First-principles data

According to hybrid DFT (HSE06), interstitial N next to interstitial N in monoclinic HfO2 [P21/c] (charge +1, spin 1/2, about C1 symmetry, nucleus: Hf with 7 O at 2.04 to 2.52 Å and 2 N at 2.12 to 2.64 Å, 2.12 Å from the atom with the most spin) (remark: this charge is never the stable one; the isotropic part lacks core polarization) has a smallest-magnitude principal value of the ¹⁷⁷Hf hyperfine tensor of 36.8 MHz, a ¹⁷⁷Hf HFC principal value A_ii (second largest in magnitude) of 37.5 MHz and a ¹⁷⁷Hf A-tensor eigenvalue of largest magnitude of 47.8 MHz.
At the r2SCAN+rVV10 level, H-covered Al(100) at a coverage of 3.1 H atoms/nm², starting from the clean surface (1.27 nm² surface cell) shows an initial-state mean Bader charge of the surface aluminum atoms that go on to bond 1 added H of 0.00 e, a mean atoms-in-molecules (AIM) Bader charge after the modification for surface Al having 1 added H in its coordination shell of 0.48 e, a mean Al–Al back-bond length before modification, for back bonds that stay intact, surface Al bonded to 1 of the added H of 2.839 Å and an avg. Al-Al back bond length, modified surface, intact bonds, surface Al with 1 added H of 2.841 Å.
According to PBE0-D3(BJ)//ωB97X-D3(BJ), the gas-phase dissociative ionization e⁻ + BH3(py) → BH3⁺ + pyridine + 2 e⁻ (py: pyridine) (remark: not checked against measurements) has a thermochemical threshold at 0 K of 13.24 eV.
According to r2SCAN+rVV10, an antiparallel bilayer of HfSe2 on ZrSe2 with its upper layer shifted 5/12 of the cell's long diagonal from AbC CbA stacking (sites lettered from the bottom, anions in capitals, strained to a common lattice, AbC AcB is at 1/3) (remark: not checked against measurements) has a total energy minus that of the AbC AcB-stacked structure of 7.74 meV per unit cell, a van der Waals gap (distance between facing atomic planes) of 3.224 Å and a potential step (top vacuum minus bottom vacuum) of 70.9 mV.
At the r2SCAN+rVV10 level, NF3 adsorbed on Si0.5Ge0.5(100)-(2×1), with one Cl on each dimer atom (coverage 0.82 per nm², intact) (remark: one random arrangement of the alloy; at best metastable, as a reacted form is lower in r2SCAN+rVV10) shows a min. nonbonded d(N···Cl), N in adsorbate, Cl in surface of 3.38 Å and a maximum change in F–N bond length upon adsorption of 0.002 Å.
According to rev-vdW-DF2, the H-elimination step BH₂OCH(CH₂N(CH₃)₂)(CH₃)(ad) → BHOCH(CH₂N(CH₃)₂)(CH₃)(ad) + H(ad) on Ni(111) (remark: not checked against measurements) has a surface reaction energy ΔE, each adsorbate in its own cell of -0.41 eV.
According to transition-state theory on rev-vdW-DF2//r2SCAN+rVV10, the etch step (*Si)3SiH + Cl2(g) → (*Si)3SiCl + HCl(g) (Cl2 replacing H) on (111) surface of silicon with one H atop every top-layer Si atom (1.15 nm² surface cell) (remark: r2SCAN+rVV10 missed its lab check on barriers; a lower path may exist) has a log10 of the rate per empty site in s⁻¹ for gas-phase reactant at 1 Torr crossing the barrier at 25 °C of 1.3, a log10 of the rate per empty site in s⁻¹ for gas-phase reactant at 1 Torr crossing the barrier at 250 °C of 2.0, a log10 of the rate per empty site in s⁻¹ for gas-phase reactant at 1 Torr crossing the barrier at 600 °C of 2.6, a log10(k/s⁻¹) from the adsorbed state at 25 °C of 7.3, a log10(k/s⁻¹) from the adsorbed state at 250 °C of 9.6 and a log10(k/s⁻¹) from the adsorbed state at 600 °C of 10.9.
At the r2SCAN with HSE06 band edges level, a P_Ta center in Ta₃N₅ (tantalum(V) nitride) [Cmcm] (8f Wyckoff site, 6 N neighbours, mean distance 2.09 Å) shows a (+3/+4) level relative to the valence band maximum of 0.88 eV and a (+3/+4) level's depth below the conduction band minimum of 1.39 eV.
At the LAK on r2SCAN geometries level, an O atom (bonded to 1 In and 3 Zn at 1.89 to 2.17 Å) in amorphous In-Zn oxide (In:Zn = 1:2) (defect-free, quenched sample 2) (remark: such values missed their lab check; a learned potential made the glass) shows a ¹⁷O quadrupole coupling C_Q (eQV_zz/h) of -3.42 MHz.
According to PBEsol ΔSCF on r2SCAN+rVV10 geometries, a surface O atom (bonded to H and Ga, and to Si of the adsorbate; donating an H bond to O; 0.3 Å above the adsorbate-free surface's top heavy atom) beside intact adsorbed SiMe3Cl on a-InGaZnO₄ with OH coverage of 6.9 nm⁻² (areal coverage of 0.86 per square nanometer) (remark: its lab check passed, but had no case like this; one small patch, and a learned potential made the glass; the surface is metastable, as it has a lower form; partly dissociated, with a bond stretched by over 18%; at best metastable, as a reacted form is lower) has an O 1s BE (vs. E_vac of the adsorbate-free surface, one-point calibration to experiment) of 537.38 eV and an O 1s relative binding energy (substrate line set to zero) of 2.74 eV.
At the ωB97M-V//ωB97X-D3(BJ) level, the gas-phase dissociation AlMe(NEt2) → AlMe + NEt2 (remark: not checked against measurements) shows an energy required to break the bond at T = 0 K of 2.16 eV.
At the DFT (r2SCAN) level, RuAl (ruthenium aluminide) [Pm-3m] (shear plane (110), shear direction [001], constant isotropic confining pressure 4 GPa, all other stresses relaxed, stress and strain zeroed after pressurization) (remark: run without spin, though a magnetic state lies lower at the highest stress) shows a bond distance r_Ru–Al (bond with the largest elongation, shear strain 0%) of 2.567 Å, a bond distance r_Ru–Al (bond with the largest elongation, shear strain 1.4%) of 2.584 Å, a bond distance r_Ru–Al (bond with the largest elongation, shear strain 3.5%) of 2.612 Å, a bond distance r_Ru–Al (bond with the largest elongation, shear strain 7%) of 2.664 Å, a bond distance r_Ru–Al (bond with the largest elongation, shear strain 10.5%) of 2.721 Å and a bond distance r_Ru–Al (bond with the largest elongation, shear strain 14%) of 2.782 Å.